Formula; Case; Functional; Result
Sc dopant on the Hf site at the 180° (100) domain wall in orthorhombic Pca2_1 HfO₂; with the tetragonal pattern reversed and the polar layers in register, charge -1, defect at (0, 0, 0) of the non-polar parent's cell, one defect per 51 Å² of wall; r2SCAN+rVV10; "shortest bond length of Sc at its most favorable position at the domain wall 2.04 Å; Bader atomic charge of Sc in the minimum-energy configuration at the domain wall 2.12 e; d_min(Sc) in the preferred domain 2.05 Å; Bader charge of Sc in its preferred domain 2.14 e"
paired Sc_Al and V_N at the 180° DW on (112̄0) in wz-AlN; armchair IDB, q = +1, defect sites (0.333, 0.667, 0) and (0.333, 0.667, -0.5) in the nonpolar reference cell, 1 complex per 107 Å² of boundary; r2SCAN+rVV10; "shortest bond length of Sc at its most favorable position at the domain wall 1.98 Å; Bader atomic charge of Sc in the minimum-energy configuration at the domain wall 1.85 e; d_min(Sc) in the preferred domain 2.02 Å; Bader charge of Sc in its preferred domain 1.80 e"
Sc dopant on the Hf site at the 180° (010) domain wall in orthorhombic Pca2_1 Hf₀.₅Zr₀.₅O₂; cation-ordered (planes alternating along c), tetragonal pattern and polar-layer alignment preserved, q = -1 defect at (0, 0, 0) referred to the nonpolar parent cell, 53 Å² of boundary per defect; r2SCAN+rVV10; "shortest bond length of Sc at its most favorable position at the domain wall 2.06 Å; Bader atomic charge of Sc in the minimum-energy configuration at the domain wall 2.13 e; d_min(Sc) in the preferred domain 2.06 Å; Bader charge of Sc in its preferred domain 2.13 e"
scandium replacing aluminum paired with oxygen replacing nitrogen at the 180-degree domain wall on (101̄0) in wurtzite AlN; (10-10) IDB*, defect charge q = +1, sites (0.333, 0.667, 0) and (-0.333, 0.333, 0) referred to the non-polar parent structure, wall area per defect 93 Å²; r2SCAN+rVV10; "shortest bond length of Sc at its most favorable position at the domain wall 2.00 Å; Bader atomic charge of Sc in the minimum-energy configuration at the domain wall 1.90 e; shortest bond length of O at its most favorable position at the domain wall 1.88 Å; Bader atomic charge of O in the minimum-energy configuration at the domain wall -1.72 e; d_min(Sc) in the preferred domain 2.01 Å; Bader charge of Sc in its preferred domain 1.90 e"
(B_Ga + Sc_Ga) pair at the 180° (101̄0) DW in wz-GaN; (10-10) IDB*, defect charge q = 0, sites (0.333, 0.667, 0) and (-0.667, -0.333, 0) referred to the non-polar parent structure, wall area per defect 99 Å²; r2SCAN+rVV10; "d_min(Sc) in the preferred domain 2.04 Å; Bader charge of Sc in its preferred domain 1.90 e"
Sc_Li defect at the (112̄0) 180° domain wall in R3c LiNbO₃; wall of Y type, charge +2, defect at (0.25, 0.25, 0.25) in the non-polar parent phase's rhombohedral cell, coverage of one defect per 82 Å² of wall; r2SCAN+rVV10; "shortest bond length of Sc at its most favorable position at the domain wall 2.03 Å; Bader atomic charge of Sc in the minimum-energy configuration at the domain wall 2.09 e; d_min(Sc) in the preferred domain 2.04 Å; Bader charge of Sc in its preferred domain 2.10 e"